At the dielectric-dependent r²SCAN hybrid on r²SCAN geometries level, P substituting for As at the As core of a 90° Shockley partial in AsGa (#216) (Burgers vector 1/6⟨112⟩, line along ⟨110⟩, glide plane (111), core structure: glide set, with the double-period reconstruction, one defect per 16.0 Å of line) (remark: the same calculation in r2SCAN missed its lab check in Si) shows a dislocation binding energy of the defect with charge 0, positive if attractive of 0.16 eV. At the r2SCAN level, perfect 60° dislocation with an interstitial Pd at its core, in Si (#227) (Burgers vector 1/2⟨110⟩, line along ⟨110⟩, glide plane (111), core structure: glide set, with a 5/7 ring and its core atoms paired along the line, one defect per 15.4 Å of line) (remark: this method missed its lab check) shows a binding energy to the dislocation (positive = attractive) at a Fermi level 0.21 eV above the VBM of 0.98 eV and a binding energy to the dislocation (positive = attractive) at a Fermi level 0.34 eV above the VBM of 0.98 eV.